* Si5CGe4 (Cm): GFN1-xTB (tight binding) DOS within ~0.4 eV of EF 0.072 states/eV per atom
* Mo3TaTi2 (P3m1): SevenNet-l3i5 (machine-learned potential) atomic volume 16.4 Å³/atom